Calculated properties

Compound	Symmetry	Theory	Remark	Result
AlO6ScY2	P21/c, monoclinic	HSE06	-	computed band-gap energy 6.30 eV
Ga2O2Ti	P-3m1, trigonal	r²SCAN	-	cell volume per atom 16.6 Å^3/atom
Ba2CaRuSb3	P1, triclinic	r²SCAN	-	mass density 5.60 g/cm³; energy above the convex hull of competing phases 77 meV atom⁻¹; cohesive energy of the solid 3.82 eV/atom; Fermi-level density of states 0.24 per eV per atom
CoNiSe4	Pnma, orthorhombic	r²SCAN	the magnetic order is undecided	maximum local magnetic moment 0.23 μB; magnetisation μ0M 0.00 T; unsigned degree of spin polarisation at EF 0.00 %; energetic preference for ferromagnetism over the lowest-lying alternative ordering -2 meV per magnetic atom
GaSi2	C2/c	r²SCAN	-	ΔEf 0.04 eV/atom
CuPtSe2	P2/m, monoclinic	r²SCAN+rVV10	-	magnetization M 0.00 μB per atom
Na2S4O6·2H2O	C2	r²SCAN+rVV10	-	bulk modulus B 25 GPa
Au3MoP2	Pccm, orthorhombic	r²SCAN+rVV10	-	mass density 11.48 g/cm³; energy above the convex hull of competing phases 278 meV atom⁻¹; cohesive energy of the solid 4.10 eV/atom; Fermi-level density of states 0.34 per eV per atom
Fe3GaIn2O9	P63/mcm, hexagonal	r²SCAN+U, by a search for non-collinear orders	-	net magnetisation with non-collinear spins allowed 0.00 μB per formula unit
MnMoSb2	Cm, monoclinic	r²SCAN+rVV10	-	cell volume per atom 21.8 Å^3/atom
La2BiS5	P21	r²SCAN+rVV10	-	magnetization M 0.00 μB per atom
Co2F7La	P21, monoclinic	r²SCAN+U	-	ΔEf -3.18 eV/atom